First-principles data

| Crystal | Functional | Interface separation energy [J/m²] | Minimum distance across the interface d_min [Å] | Work function difference (WB₂ minus PtTe₂) [eV] |
|---|---|---|---|---|
| P63/mmc WB2(0001) on P-3m1 PtTe2(0001) | r2SCAN+rVV10 | 2.22 | 2.67 | 0.42 |